DFT results

Q: What does harmonic transition-state theory on rev-vdW-DF2 give for the reaction Ru(CH2CHCHCH2)(PhEt)* → Ru(cyclo[C(CHCH3)CHCHCHCHCH])(CH2CHCHCH2)* + H* on Ru(0001) precovered with 7.5 CO per nm² (1.59 nm² cell, PhEt: ethylbenzene) (remark: this method missed its lab check on clean surfaces' barriers; an adsorbate's ring lies on the surface, and has nearly left its metal; an adsorbed state may be short-lived; may be too fast, as any rise to the separated fragments isn't counted)?
A: The log10(k_1/s⁻¹), forward step, T = 200 °C is 7.2, the log10(k_1/s⁻¹), forward step, T = 300 °C is 8.3 and the log10(k_1/s⁻¹), forward step, T = 400 °C is 9.1.

Task: estimate the harmonic transition-state theory on r2SCAN+rVV10//rev-vdW-DF2 result for the reaction Rh(hfac)(CO)2* → Rh(CF3C(O)CC(CF3)O)(CO)2* + H* on Rh(111) precovered with 7.6 H per nm² (1.57 nm² cell, hfac: hexafluoroacetylacetonate) (remark: the same calculation in rev-vdW-DF2 missed its lab check on clean surfaces' barriers; the slab's lower magnetic state isn't used; may be too fast, as any rise to the separated fragments isn't counted).
Answer: log10(k_1/s⁻¹), forward step, T = 200 °C -0.2, log10(k_1/s⁻¹), forward step, T = 300 °C 2.2, log10(k_1/s⁻¹), forward step, T = 400 °C 3.9 and log₁₀ of the reaction probability per gas-surface collision at 300 °C, without blocking by the layer 0.0

Task: estimate the harmonic transition-state theory on r2SCAN+rVV10//rev-vdW-DF2 result for the reaction Ir(C2H4)2(Cp)* → Ir(cyclo[CCHCHCHCH])(C2H4)2* + H* on Ir(211) (remark: the same calculation in rev-vdW-DF2 missed its lab check on barriers; an adsorbate's ring lies on the surface, and has nearly left its metal; the barrier may be far too high, as the path may not begin at the reactant's lowest pose; it probably has a faster way to split).
Answer: log10(k_1/s⁻¹), forward step, T = 200 °C 1.0, log10(k_1/s⁻¹), forward step, T = 300 °C 2.9, log10(k_1/s⁻¹), forward step, T = 400 °C 4.2 and lg(k_rev/s⁻¹) at 300 °C, site-normalised, unit coverages -5.5

Q: What does harmonic transition-state theory on r2SCAN+rVV10//rev-vdW-DF2 give for the reaction MoF6* → MoF5* + F* on Mo(321) precovered with 10.8 NH per nm² (1.11 nm² cell) (remark: the same calculation in rev-vdW-DF2 missed its lab check on clean surfaces' barriers; the layer rearranges into a higher form than its reference, and a lower one may exist; may be too fast, as any rise to the separated fragments isn't counted; further bonds break past the saddle)?
A: The log10(k_1/s⁻¹), forward step, T = 200 °C is -1.7, the log10(k_1/s⁻¹), forward step, T = 300 °C is 0.5, the log10(k_1/s⁻¹), forward step, T = 400 °C is 2.1 and the log₁₀ of the reaction probability per gas-surface collision at 300 °C, without blocking by the layer is 0.0.